Calculated properties

The ligand transfer O* + SiF4 → O-SiF3* + F*, which hands F to a top Hf atom (originally bonded to 6 O) on unmodified (-111) face of monoclinic-phase HfO2 (1.31 nm² cell) was studied in HSE06-D3(BJ)//r2SCAN+rVV10 (remark: not checked against measurements; a higher saddle may lie on the way; the saddle covers only a later part of the step), where its activation barrier relative to the adsorbed state equals 0.11 eV and its apparent activation barrier relative to the separated reactants equals -1.89 eV.
Within rev-vdW-DF2//r2SCAN+rVV10, SiH2I2 adsorbed on Si(110)-(1×1)-H with monolayer H termination of the top Si atoms (coverage 0.80 per nm², intact) (remark: not checked against measurements) is found to have an adsorption energy, defined as E(adsorbate/surface) − E(surface) − E(free adsorbate) of -0.37 eV.
Within a mean-field microkinetic model on r2SCAN+rVV10//rev-vdW-DF2 (worse than guessing on published processes), thermal ALD of Ir on Ir(100) using Ir(acac)(CO)2 and NH3 (doses: 10 Pa for 2 s then 100 Pa for 10 s, with 5 s purges, acac: acetylacetonate) (remark: this model missed its lab check; the model has no sink for the precursor's carbon, so any that stays limits growth; saturation is unsure, as dense layers rebuild the surface) is found to have an ALD window start temperature (temperature scan 50 to 400 °C) of 375 °C.
Within r2SCAN+rVV10, the reaction O-H* + Ga(NMe2)3 → O-Ga(NMe2)2* + HNMe2 (first ligand exchange) on hydroxylated β-Ga2O3(010), with 5.8 terminal OH and 5.8 bridging OH per nm² (1.37 nm² cell) (remark: a surface atom is also pulled from its site; other bonds change too) is found to have a ZPE contribution to the overall reaction energy, with reactants and products both at infinite separation of 0.02 eV.
the reaction Ti(CH3)Cl3(g) + Si2H6(g) → TiSi2(s) + H2(g) + CH4(g) + 3 HCl(g) was studied in optB88-vdW//rev-vdW-DF2 (remark: this method missed its lab check, putting depositions too far uphill), where its ZPE-uncorrected reaction energy (electronic energies only) equals 1.35 eV, its reaction free energy at 200 °C with each gas at 1 bar equals -0.08 eV, its reaction free energy at 300 °C with each gas at 1 bar equals -0.38 eV and its reaction free energy at 400 °C with each gas at 1 bar equals -0.68 eV.
Within binary-encounter-Bethe (BEB) theory on Hartree-Fock orbitals with an ωB97M-V threshold, gaseous S(NEtMe)2 (name: bis(ethylmethylamido)sulfur) (remark: not checked against measurements) is found to have a ⟨σ_ion v⟩ for Maxwellian electrons at kT_e = 2 eV of 7.2e-16 m³/s, a ⟨σ_ion v⟩ for Maxwellian electrons at kT_e = 3 eV of 5e-15 m³/s, a ⟨σ_ion v⟩ for Maxwellian electrons at kT_e = 5 eV of 3.1e-14 m³/s and a ⟨σ_ion v⟩ for Maxwellian electrons at kT_e = 10 eV of 1.6e-13 m³/s.
Within HSE06, a Mg–Mn defect pair (MgGa–MnGa) in hexagonal GaN (in its lowest form at each charge) (remark: not checked against measurements) is found to have a thermodynamic transition level ε(+1/0) relative to the valence band maximum at a hydrostatic volumetric strain of -1.5% of 0.893 eV, a thermodynamic transition level ε(+1/0) relative to the valence band maximum at a hydrostatic volumetric strain of +1.5% of 0.863 eV, a thermodynamic transition level ε(+1/0) relative to the valence band maximum under -2% biaxial strain in the (001) plane of 0.921 eV, a thermodynamic transition level ε(+1/0) relative to the valence band maximum under +2% biaxial strain in the (001) plane of 0.703 eV, a defect level E(+1/0) − Ev in the most stable orientation, uniaxially stressed along [100] to -1% strain of 0.819 eV and a defect level E(+1/0) − Ev in the most stable orientation, uniaxially stressed along [100] to +1% strain of 0.797 eV.
Within HSE06 on r2SCAN geometries, an O atom (bonded to 4 In; 3.04 Å from the defect) at an O vacancy holding one H (charge -1; as H on metal; the missing O was bonded to 3 In; nearest metals In at 1.8 Å, In at 2.2 Å, In at 2.2 Å, In at 2.9 Å and In at 3.6 Å) in amorphous In-Ga-Zn oxide (In:Ga:Zn = 10:1:1) (remark: such values missed their lab check; a learned potential made the glass; it may ionize in a larger cell; metals trap two of the electrons, and in HSE06 such forms are almost never as stable as charge +1) is found to have a ¹⁷O quadrupole coupling C_Q (eQV_zz/h) of -3.01 MHz.
Within r2SCAN, a regular Al-O bond near the interface of Al2O3 on As-terminated In0.5Ga0.5As(001) (1.7 Å into the amorphous Al2O3 from interface 1, the upper As-terminated (001) face of In0.5Ga0.5As against Al2O3, total charge 0, reaction: Al-O + H2 → Al-H + H-O) (remark: one path at one site in one model; may include a change elsewhere in the stack; only H's modes are counted; not checked against measurements) is found to have a ZPE correction to the forward barrier (H) of -0.018 eV, a zero-point energy contribution to the forward reaction barrier for deuterium of -0.013 eV, a ΔZPE of the reverse barrier with hydrogen of -0.139 eV, a zero-point shift of the backward barrier, ²H of -0.098 eV, a change in reaction energy due to zero-point energy, for hydrogen of 0.121 eV and a change in reaction energy due to zero-point energy, deuterated of 0.085 eV.
the half-reaction [Sn(HPO4)(OH)3(H2O)2]⁻(aq) + 2 H⁺(aq) + 2 e⁻ → [Sn(HPO4)(OH)(H2O)]⁻(aq) + 3 H2O (ligand, in any protonation state: phosphate) was studied in r2SCAN-D4/SMD//B3LYP-D4 with 12 explicit outer waters (remark: the method's mean absolute error on like measurements is 0.30 V), where its standard reduction potential on the SHE scale equals 0.00 V.
Within HSE06, a Zr-for-Mg substitution (ZrMg) in periclase (MgO) (net spin 1 μB at charge +1 and 2 μB at charge 0) (remark: from an extrapolated curve; such values missed their lab check) is found to have a reorganization energy in charge state 0, from the optimized geometry of charge state +1 of 1.25 eV and a Huang–Rhys S of the final charge state 0 after a vertical transition at the geometry of charge state +1 of 16.
Within rev-vdW-DF2 on r2SCAN+rVV10 geometries, the reaction Si-CH3 + CH3OH → Si-OCH3 + CH4 of one molecule with one Si-CH3 bond in methyl-terminated OSG (SiCOH) with Me/Si ≈ 0.33 (Si30C10O55H30 cell) (mean over 3 typical bonds) (remark: barely checked against measurements; the glass is a bond-switching model; probably about 0.2 eV too low, to judge by coupled cluster on molecules) is found to have an ETS (vs. free gas + empty glass) of 1.59 eV and an E_act with respect to the molecule's most favorable state next to the bond of 1.88 eV.
A C–C defect pair (CN–CN) in wurtzite AlN (charge 0, atom: C with 4 Al at 1.93 to 2.00 Å, part of the defect) was studied in PBEsol ΔSCF on r2SCAN geometries (remark: such values missed their lab check; less sure, as charge may have moved towards the hole), where its C 1s XPS chemical shift vs. C on the N site (q = -1) equals 2.07 eV.
Within r2SCAN+rVV10 on rescaled r2SCAN geometries, the N interstitial (N_i) in RuO2 (space group P42/mnm) (most stable site, N takes a site of O and pushes that atom out, N next to 1 O, host O displaced off the lattice sites, N taken from N2 gas) (remark: not checked against measurements; run without spin, though r2SCAN would give the crystal moments) is found to have a heat of solution without zero-point correction of 3.80 eV and a zero-point-corrected dissolution energy (zero-point term from r²SCAN) of 3.83 eV.
Cu on Mg's site in MgZn7Se8 (space group F-43m) (an ordered alloy) was studied in HSE06 (remark: less sure for a partly filled d or f shell; the host's gap may be too narrow; this method missed its lab check), where its (-/0) acceptor level above the valence band equals 0.86 eV and its (-/0) acceptor level below the conduction band equals 1.63 eV.
the aqueous conversion of [Hf(C6H4O2)2(H2O)3] (distorted pentagonal bipyramidal, singlet, ligand bound by 4 phenolic O) to [Hf(C6H4O2)(C6H5O2)(OH)(H2O)3] (pentagonal bipyramidal, singlet, ligand bound by 3 phenolic O, protonated at phenolic O) (balanced by liquid water; ligand, in any protonation state: catecholate) was studied in LC-ωPBE-D3(BJ)/SMD//B3LYP-D4 with no outer waters (remark: not checked against measurements), where its standard-state Gibbs free energy change (25 °C) equals 12.7 kJ/mol.